Task: estimate the r2SCAN result for an H atom (neighbours Ga at 1.59 Å (which has 3 O), Zn at 1.84 Å (4 O); nearest O at 2.50 and 2.75 Å) at an O vacancy holding one H (charge 0; as H on metal; the missing O was bonded to 1 In, 1 Ga and 1 Zn; nearest metals Ga at 1.8 Å, Zn at 2.1 Å, In at 2.5 Å, Zn at 2.7 Å and Zn at 3.2 Å) in amorphous-phase InGaZnO₄ (remark: a learned potential made the glass; it may ionize in a larger cell; this form is never the stable one in HSE06).
Answer: Ns↑ − Ns↓ in the atom's PAW sphere 0.004 electrons